Calculated properties

| compound | symmetry | functional | lowest optical phonon frequency at Γ (imaginary shown as negative) [cm-1] |
|---|---|---|---|
| CdS3Se2Zn4 | R3m, #160 | MACE-MPA-0 (machine-learned potential) | 36.06 |